Calculated properties

| Compound | Symmetry | Case | Method | Remark | Result |
|---|---|---|---|---|---|
| B3N2As | I-4m2 | at 5 GPa | r2SCAN meta-GGA | - | a-axis lattice constant 2.827 Å; c 12.08 Å; theoretical density 4.658 g/cm³; ⟨d_NN⟩ 1.696 Å; min. B–1NN distance 1.646 Å; largest B–ligand distance in the first coordination shell 1.647 Å |
| PbZn4Se3Te2 | R3m, No. 160 | - | HSE06 hybrid DFT | doubtful: it includes the strain energy of another functional's geometry | enthalpy of formation -0.6 eV atom⁻¹ |